Simulation summary

NbAu2 [P6/mmm]; r²SCAN; density of states within about 0.2 eV of the Fermi level: 0.287 states/eV per atom; mean Fermi velocity: 6.586 10⁵ m/s; Drude plasma energy (mean over directions): 4.653 eV; Drude plasma energy (in the basal plane): 3.013 eV; Drude plasma energy (along c): 6.840 eV; resistivity times mean free path, ρλ (mean over directions): 17.35 10⁻¹⁶ Ω m²